When CH4(ads) → CH3(ads) + H(ads) on Si-terminated CoSi2(111) at a CH3 precoverage of 5.4 nm⁻² (1.12 nm² cell) is calculated with harmonic transition-state theory on rev-vdW-DF2 (remark: this method missed its lab check on clean surfaces' barriers; the surface itself rearranges), the log10 of the rate constant of the forward reaction in s⁻¹ at 200 °C is -3.1, the log10 of the rate constant of the forward reaction in s⁻¹ at 300 °C is -0.8, the log10 of the rate constant of the forward reaction in s⁻¹ at 400 °C is 0.8 and the log₁₀ of the reaction probability per gas-surface collision at 300 °C, without blocking by the layer is -12.3.
We ran harmonic transition-state theory on RPBE//rev-vdW-DF2 on elimination of one CH3CH(CH2)CH3 ligand from surface-bound Al(CH3CH(CH2)CH3)2(ethylcyclopentadienyl), leaving Al(CH3CH(CH2)CH3)(ethylcyclopentadienyl)* and CH3CH(CH2)CH3* on the Al/Ru-terminated (110) face of RuAl (remark: an adsorbate's ring lies on the surface, and has nearly left its metal) and found that its log10 of the rate constant of the forward reaction in s⁻¹ at 200 °C is 11.6, its log10 of the rate constant of the forward reaction in s⁻¹ at 300 °C is 12.0, its log10 of the rate constant of the forward reaction in s⁻¹ at 400 °C is 12.2 and its log10 of the reverse rate constant in s⁻¹ at 300 °C, per site at unit coverages is 6.9.
We ran harmonic transition-state theory on rev-vdW-DF2 on the reaction Rh(MeCp)* + H* → Rh* + MeCpH* on Rh(100) (MeCpH: 1-methylcyclopentadiene) (remark: this method missed its lab check on barriers; a ligand is bound by another atom than usual; an adsorbate's ring lies on the surface, and has nearly left its metal; the saddle is only one stage's, and another may be higher; the barrier may be far too high, as the path may not begin at the reactant's lowest pose; DFT didn't follow the whole path) and found that its log10 of the forward rate coefficient in s⁻¹ per surface site at 200 °C, for unit coverages of the reactants is -2.4, its log10 of the forward rate coefficient in s⁻¹ per surface site at 300 °C, for unit coverages of the reactants is 0.3 and its log10 of the forward rate coefficient in s⁻¹ per surface site at 400 °C, for unit coverages of the reactants is 2.2.
When the reaction MoHCp(CO)3* → MoHCp(CO)2* + CO* on Mo(110) precovered with 9.1 CO per nm² (1.75 nm² cell) is calculated with harmonic transition-state theory on r2SCAN+rVV10//rev-vdW-DF2 (remark: the same calculation in rev-vdW-DF2 missed its lab check on clean surfaces' barriers; the saddle has no imaginary mode on a rigid slab; may be too fast, as any rise to the separated fragments isn't counted), the log10 of the rate constant of the forward reaction in s⁻¹ at 200 °C is 12.3, the log10 of the rate constant of the forward reaction in s⁻¹ at 300 °C is 12.4 and the log10 of the rate constant of the forward reaction in s⁻¹ at 400 °C is 12.5.
When the reaction CH3OH* → CH3* + OH* on Al-terminated NiAl(100) is calculated with harmonic transition-state theory on r2SCAN+rVV10//rev-vdW-DF2 (remark: the same calculation in rev-vdW-DF2 missed its lab check on barriers; may include the slab's own magnetism), the log10 of the rate constant of the forward reaction in s⁻¹ at 200 °C is 5.8, the log10 of the rate constant of the forward reaction in s⁻¹ at 300 °C is 7.4, the log10 of the rate constant of the forward reaction in s⁻¹ at 400 °C is 8.5, the log10 of the reverse rate constant in s⁻¹ at 300 °C, per site at unit coverages is -14.8 and the log10 of the reactive sticking probability at 300 °C is -0.1.
We ran harmonic transition-state theory on r2SCAN+rVV10//rev-vdW-DF2 on the reaction Hf(NH)Cl2* → HfNCl2* + H* on Hf/N-terminated HfN(100) (remark: the same calculation in rev-vdW-DF2 missed its lab check on barriers; the barrier may be too low, as DFT didn't follow the whole path) and found that its log10 of the rate constant of the forward reaction in s⁻¹ at 200 °C is 3.0, its log10 of the rate constant of the forward reaction in s⁻¹ at 300 °C is 4.7, its log10 of the rate constant of the forward reaction in s⁻¹ at 400 °C is 5.9 and its log10 of the reverse rate constant in s⁻¹ at 300 °C, per site at unit coverages is 3.5.
We ran harmonic transition-state theory on RPBE//rev-vdW-DF2 on bond scission in CH3OH* to give CH3* and OH* on Ru(0001) with a pre-existing PF3 adlayer of density 2.9 nm⁻² (1.02 nm² cell) (remark: the program warned about an electronic state) and found that its log10 of the rate constant of the forward reaction in s⁻¹ at 200 °C is -5.3, its log10 of the rate constant of the forward reaction in s⁻¹ at 300 °C is -2.0, its log10 of the rate constant of the forward reaction in s⁻¹ at 400 °C is 0.3, its log10 of the reverse rate constant in s⁻¹ at 300 °C, per site at unit coverages is -6.0 and its log₁₀ of the reaction probability per gas-surface collision at 300 °C, without blocking by the layer is -17.0.
When H loss from SiH3N(CH3)2* to give SiH2N(CH3)2* and H* on the Si-terminated (112) facet of tetragonal-phase WSi2 already carrying 6.4 Br adatoms per nm² (1.24 nm² cell) is calculated with harmonic transition-state theory on r2SCAN+rVV10//rev-vdW-DF2 (remark: the same calculation in rev-vdW-DF2 missed its lab check on clean surfaces' barriers; the surface itself rearranges; the layer has a lower arrangement that the search missed; the layer rearranges into a higher form than its reference, and a lower one may exist; DFT didn't follow the whole path; may be too fast, as any rise to the separated fragments isn't counted), the log10 of the rate constant of the forward reaction in s⁻¹ at 200 °C is 0.1, the log10 of the rate constant of the forward reaction in s⁻¹ at 300 °C is 1.8 and the log10 of the rate constant of the forward reaction in s⁻¹ at 400 °C is 3.0.